Calculated properties

Compound, Symmetry, Case, Method, Remark, Result
chlorine-passivated Si₀.₅Ge₀.₅(100)-2×1 surface with a single Cl bonded to every dimer atom, -, "etch step (*Ge)SiCl3 → *GeCl + SiCl2(g) (SiCl2 leaving; once the site has reacted with 2 Cl2), at the Si that starts bonded to Cl at 2.07, Cl at 2.07, Cl at 2.08, Cl at 2.69 and Ge at 2.55 Å, whose 2.07 Å bond breaks, whose 2.55 Å bond breaks, 1.22 nm² cell", r2SCAN+rVV10, includes the strain of a crowded layer; one random arrangement of the alloy, dipole change Δμ per cell along the outward surface normal (TS minus starting surface) 0.05 e Å; Hirshfeld (stockholder) charge of the reacting germanium atom in the activated complex 0.10 e; Hirshfeld (stockholder) charge of the reacting silicon atom in the activated complex 0.19 e; Hirshfeld (stockholder) charge of the reacting chlorine atom in the activated complex -0.14 e
MgO, Fm3̄m, "O recoil, 24.8 eV transferred to an atom coordinated to 6 Mg, single event, 184 atoms per cell, 0 K, initial momentum along [-0.24 -0.73 1], 37° off the direction to a bonded atom, O lying 2.9 Å downrange at a lateral offset of 0.7 Å", r2SCAN molecular dynamics, -, excess potential energy over the defect-free crystal at t = 2.6 fs 1.36 eV; excess potential energy over the defect-free crystal at t = 3.91 fs 3.20 eV; excess potential energy over the defect-free crystal at t = 5.92 fs 7.23 eV; excess potential energy over the defect-free crystal at t = 8.86 fs 11.22 eV; excess potential energy over the defect-free crystal at t = 12.38 fs 11.84 eV; excess potential energy over the defect-free crystal at t = 18.9 fs 13.88 eV
non-polar orthorhombic HfO₂ (space group Pbcn) doped with 3.12 cat.% Ca and charge-balanced by oxygen vacancies on 1.56% of oxygen sites, -, "+3% biaxial strain relative to the polar phase's (111) plane, lowest-energy orientation for this phase, one Hf₃₁CaO₆₃ SQS cell", PBEsol, not checked against measurements, "min(a_pc, b_pc, c_pc) 5.028 Å; pseudocubic lattice parameter b_pc, with a_pc ≤ b_pc ≤ c_pc 5.196 Å; long-axis lattice parameter of the pseudocubic cell 5.545 Å"
aqueous cleavage of the Si-O bond of Si(CH3)3-OSi(OH)3 (a cluster model of a silylated oxide or low-k film) by HF, -, "3 extra explicit H2O, [etchant] = 1 M, associative pathway", r2SCAN-D4/SMD//B3LYP-D4, this method missed its lab check, "relative Gibbs energy of the pre-reactive complex (25 °C, separated reactants as zero) 15.1 kJ/mol; free energy ΔG of the reaction intermediate referenced to infinitely separated reactants (adduct, 25 °C) 110.3 kJ/mol; G_rel of the product complex (25 °C, reference: infinitely separated reactants) 11.9 kJ/mol"
CO* on Mo(321), -, supercell area of 1.11 nm², r2SCAN+rVV10//rev-vdW-DF2, the surface itself rearranges; at best metastable in rev-vdW-DF2, average adsorption energy per adsorbate at a coverage of 17.1 nm⁻² (negative if bound) -1.58 eV
gas-phase reaction NbCl5(SMe2) → NbCl5 + Me2S, -, -, ωB97M(2)//PBE0-D3(BJ), not checked against measurements, bond dissociation enthalpy at 298 K 88.8 kJ/mol
free pair of neutral calcium and krypton atoms, -, "spin treatment: unrestricted, state: lowest found", scalar-relativistic r2SCAN, -, net number of unpaired spins at a separation of 1.2 Å 2; net number of unpaired spins at a separation of 1.3 Å 0.00; net number of unpaired spins at a separation of 1.4 Å 0.00; net number of unpaired spins at a separation of 1.5 Å 0.00; net number of unpaired spins at a separation of 1.6 Å 0.00; net number of unpaired spins at a separation of 1.8 Å 0.00
P42/nmc tetragonal ZrO₂ containing 9.38% cerium on the metal sites, -, "fully relaxed Zr₂₉Ce₃O₆₄ supercell, one special quasi-random structure", HSE06 on r2SCAN+rVV10 geometries, not checked against measurements, "HOMO energy relative to the polar Pca2_1 phase, anion-aligned -0.20 eV; CBO with respect to the polar Pca21 phase, aligned at the anions 0.02 eV"
monoclinic HfO₂, P2₁/c, "Ni interstitial defect, charge +1, spin 1/2, about Ci symmetry, nucleus: Hf with 7 O at 2.03 to 2.28 Å, 4.72 Å from the atom with the most spin, mean of 2 alike", HSE06, hardly checked against measurements for such a metal; the isotropic part lacks core polarization, principal component of A(¹⁷⁷Hf) with the smallest absolute value -1.14 MHz; intermediate-magnitude principal value of the ¹⁷⁷Hf hyperfine tensor -1.17 MHz; ¹⁷⁷Hf HFC principal value A_ii (greatest in magnitude) -1.19 MHz
InF₃(011̄2), -, "reaction In* + PMe3(g) → In(PMe3)* at a top In atom (originally bonded to 6 F), 1.17 nm² supercell", RPBE//r2SCAN+rVV10, not checked against measurements, reaction energy of ligand uptake -0.71 eV
gaseous BHI, -, name: hydridoiodoboron, CCSD(T)//ωB97X-D3(BJ), not checked against measurements, vertical IP 8.14 eV; EA_v 0.51 eV; electron affinity (adiabatic) 1.21 eV; vertical detachment energy of the anion 1.89 eV
bixbyite In₂O₃, -, "Cr-for-In substitution, charge 0, spin 3/2, on the In site with 6 O at a mean 2.18 Å, about S6 symmetry, nucleus: O with 4 In at 2.13 to 2.22 Å, 4.02 Å from the atom with the most spin, mean of 6 alike", HSE06, -, isotropic ¹⁷O hyperfine constant A_iso -0.23 MHz; A_dip(¹⁷O) (A∥ = A_iso + 2A_dip) -0.17 MHz; ¹⁷O quadrupole coupling constant 1.51 MHz; η_Q 0.46; site spin magnetisation (Voronoi-cell integration) 0.000 electrons
OH* on W(110), -, supercell area of 1.14 nm², rev-vdW-DF2, -, "adlayer formation energy per adsorbate at 0.9/nm², with gaseous H₂O and H₂ as reference states -1.31 eV; adlayer formation energy per adsorbate at 3.5/nm², with gaseous H₂O and H₂ as reference states -1.31 eV; adlayer formation energy per adsorbate at 5.3/nm², with gaseous H₂O and H₂ as reference states -1.32 eV; adlayer formation energy per adsorbate at 7.0/nm², with gaseous H₂O and H₂ as reference states -1.32 eV; adlayer formation energy per adsorbate at 8.8/nm², with gaseous H₂O and H₂ as reference states -1.29 eV; adlayer formation energy per adsorbate at 10.5/nm², with gaseous H₂O and H₂ as reference states -1.28 eV"
"Si-substituted Hf₀.₅Zr₀.₅O₂ (monoclinic, P21/c) with a Si cation fraction of 6.25%", -, "+1% biaxial strain relative to the polar phase's (111) plane, lowest-energy orientation for this phase, one Hf₁₅Zr₁₅Si₂O₆₄ SQS cell", r2SCAN+rVV10, not checked against measurements; the monoclinic phase is strongly distorted, "min(a_pc, b_pc, c_pc) 5.037 Å; pseudocubic lattice parameter b_pc, with a_pc ≤ b_pc ≤ c_pc 5.196 Å; long-axis lattice parameter of the pseudocubic cell 5.400 Å"
gaseous MnO(OH)2, -, name: dihydroxooxomanganese, binary-encounter-Bethe (BEB) theory on Hartree-Fock orbitals with an ωB97M-V threshold, not checked against measurements; its ionization threshold is unsure; Hartree-Fock's electronic state may differ from DFT's, maximum total electron-impact ionization cross section 7.40 Å²; electron energy at the peak of the ionisation cross section 105 eV
"SiCl₂I* -> SiClI* + Cl* on IrSi(011) with Si termination, in the b < a < c setting", -, -, harmonic transition-state theory on r2SCAN+rVV10//rev-vdW-DF2, the same calculation in rev-vdW-DF2 missed its lab check on barriers, "log10 of the forward rate coefficient in s⁻¹ at 200 °C 11.9; log10 of the forward rate coefficient in s⁻¹ at 300 °C 12.1; log10 of the forward rate coefficient in s⁻¹ at 400 °C 12.1; 300 °C reverse rate constant per site at unit coverages, log10(k/s⁻¹) 4.4"
wurtzite AlN, P63mc, "P on Al's site, charge -1, spin 1/2, about Cs symmetry, nucleus: Al with 4 N at 1.87 to 1.94 Å, 3.09 Å from the atom with the most spin, mean of 2 alike", r2SCAN on HSE06 geometries, this charge is never the stable one; the isotropic part lacks core polarization, isotropic component of the aluminum-27 hyperfine interaction 7.29 MHz; axial hyperfine coupling constant b of ²⁷Al with A∥ = a + 2b 0.73 MHz
quartz-type GeO₂, -, "missing O atom, charge +1, spin 1/2, about C1 symmetry, nucleus: Ge with 3 O at 1.76 to 1.77 Å, with the most spin", HSE06, this charge is never the stable one; the isotropic part lacks core polarization, ⁷³Ge hyperfine principal value A_1 (ordered by increasing magnitude) -603 MHz; intermediate-magnitude principal value of the ⁷³Ge hyperfine tensor -604 MHz; principal ⁷³Ge HFCC of greatest magnitude -670 MHz
non-crystalline In–Ga–Zn oxide with [In]:[Ga]:[Zn] = 1:3:2, -, "O atom (bonded to 2 Ga and 1 Zn; 2.87 Å from the defect) at an O vacancy holding two H (charge +2; as one H on metal and a hydroxyl; the missing O was bonded to 1 In, 1 Ga and 2 Zn; nearest metals Ga at 1.7 Å, Zn at 2.1 Å, Zn at 2.3 Å, In at 2.8 Å and Ga at 3.5 Å)", LAK on r2SCAN geometries, such values missed their lab check; a learned potential made the glass, oxygen-17 quadrupolar coupling C_Q 3.77 MHz
gaseous RhCp(NH3), -, name: ammine(cyclopentadienyl)rhodium, r2SCAN-D4//ωB97X-D3(BJ), not checked against measurements; the ion is at best metastable; a dipole-bound anion wouldn't show in this basis, "electron affinity (adiabatic, anion rearranged) 0.14 eV"
transition state of the gas-phase ligand exchange Cu(Me-amd) + AlH3 → CuH + AlH2(Me-amd), -, "singlet path, step 2 of 2; Me-amd: N,N'-dimethylacetamidinate", ωB97X-D3(BJ), -, modulus of the imaginary frequency ω‡ 143 cm⁻¹; internuclear distance R(Cu–Al) of the additional bond between the two reactant fragments 2.52 Å; Mayer bond order (MBO) of the additional Cu–Al bond linking the reactants 0.28; Hirshfeld fragment charge (first reactant) 0.25 e
single Si_Ir defect on a site 0.7 Å under the stepped (211) surface of Ir, -, -, BEEF-vdW on rescaled rev-vdW-DF2 geometries, the same calculation in rev-vdW-DF2 missed its lab check on pure metals, "reaction energy ΔE for host + Si(s) → Si-substituted host + Ir(s) -1.38 eV; seg. energy (ref. like site at depth 4.6 Å, negative favors this site) -1.14 eV"
non-crystalline In–Ga–Zn oxide with [In]:[Ga]:[Zn] = 3:1:1, -, "In atom (bonded to 5 O; 3.97 Å from the defect) at interstitial H (charge +1; as a hydroxyl; nearest metals In at 2.5 Å, In at 2.8 Å, In at 2.9 Å, In at 3.1 Å and In at 3.1 Å)", LAK on r2SCAN geometries, "such values missed their lab check, which had only other elements; a learned potential made the glass", QCC C_Q for In-115 254 MHz
polar orthorhombic (Pca21) ZrO2 with Ca on 3.12% of the cation sites and compensating vacancies on 1.56% of the O sites, -, "(111) film at 0% biaxial strain, one quasi-random Zr31CaO63 cell, uniform polarization reversal with oxygen crossing the cation planes, through Pbcm", PBEsol, the same calculation in r2SCAN+rVV10 missed its lab check; real films switch at far lower fields, "intrinsic E_c from the steepest slope of the path (forward) 16.2 MV/cm; ideal coercive field from the steepest point of the switching energy profile, backward 15.0 MV/cm"
"O-transfer step from adsorbed OBO to the Rh(211) surface, OBO* → BO* + O*", -, -, harmonic transition-state theory on r2SCAN+rVV10//rev-vdW-DF2, "the same calculation in rev-vdW-DF2 missed its lab check on barriers; the barrier may be too low, as DFT didn't follow the whole path; the slab's lower magnetic state isn't used", "log10 of the forward rate coefficient in s⁻¹ at 200 °C -3.3; log10 of the forward rate coefficient in s⁻¹ at 300 °C -0.5; log10 of the forward rate coefficient in s⁻¹ at 400 °C 1.5; 300 °C reverse rate constant per site at unit coverages, log10(k/s⁻¹) 2.3"
the aqueous cleavage of the Ge-O bond of Ge(GeH3)3-OH (a cluster model of germanium) by HCl, -, "3 further explicit waters, etchant at 1 mol/L, its parts already together, direct path with no adduct", r2SCAN-D4/SMD//B3LYP-D4, this method missed its lab check, "relative Gibbs energy of the pre-reactive complex (25 °C, separated reactants as zero) 9.3 kJ/mol; relative Gibbs energy of the TS at 25 °C (Ge-Cl formation, Ge-O cleavage and 2 H transfers, separated reactants = 0) 28.0 kJ/mol; G_rel of the product complex (25 °C, reference: infinitely separated reactants) -3.2 kJ/mol"
"Ge-substituted Hf₀.₅Zr₀.₅O₂ (monoclinic, P21/c) with a Ge cation fraction of 6.25%", -, "-1% biaxial strain relative to the polar phase's (111) plane, lowest-energy orientation for this phase, one Hf₁₅Zr₁₅Ge₂O₆₄ SQS cell", PBEsol, not checked against measurements; the monoclinic phase is strongly distorted, "mean static dielectric constant at fixed strain 23.4; strain-clamped static permittivity along the film normal, long axis at ~55° and twofold axis at ~55° to the normal, normal within its acute angle 22.2; orientationally averaged ε_∞ 5.10; minimum principal value of the static relative permittivity tensor at fixed strain 16.9; middle eigenvalue of the static dielectric tensor at fixed strain 23.2; highest principal static k value at fixed strain 30.1"
zinc-blende GaP, F4̄3m, "Sn-for-Ga substitution, +1 charge state, 1 × 10²⁰ defects per cm³, at 300 K within the relaxation time approximation, excluding scattering by free carriers", PBEsol (partly with r2SCAN force constants) + T-matrix and Boltzmann transport, the same calculation in r2SCAN missed its lab check on dopants that give free carriers; the defect's scattering is probably a little low, frequency below which phonons contribute 50% of κ_L 1.6 THz; phonon MFP Λ at κ_cum/κ_L = 50% 540 nm
gas-phase dissociative electron attachment e⁻ + NbMe3 → NbMe2⁻ + CH3, -, -, B2GP-PLYP-D3(BJ)//ωB97X-D3(BJ), not checked against measurements; a ground state's spin is unsure, thermochemical threshold at 0 K 2.23 eV
Si–N bond scission by aqueous HF/H₃PO₄ in the SiN_x model cluster Si(NH₂)₃-N(SiH₃)₂, -, "3 extra explicit H2O, [preassociated etchant] = 1 M, associative mechanism", ωB97M-V/SMD//B3LYP-D4, "this method missed its lab check; in ωB97M-V/SMD it lies below a neighboring minimum, so is no barrier from that side", "ΔG‡(TS2, H transfer) measured from the separated reactants at 25 °C -49.3 kJ/mol"
gaseous Ni(MeCp)(OH), -, name: hydroxo(methylcyclopentadienyl)nickel, B2GP-PLYP-D3(BJ)//ωB97X-D3(BJ), "the singlet is spin-contaminated, so the true gap is probably about twice this", S–T gap E_singlet − E_triplet (without ZPVE) 0.53 eV
the gas-phase reaction Ti(NMe2)3(OiPr) → Ti(NMe2)3 + OiPr, -, -, r2SCAN-D4//PBE0-D3(BJ), not checked against measurements, bond dissociation enthalpy at 298 K 442.1 kJ/mol